DFT results

Q: What does PBEsol give for Na2Sc2TiSn3O12 (R3)?
A: The energy of mixing from NaScTi2O6 and NaScSn2O6 in the R3 structure is 3.603 meV/atom.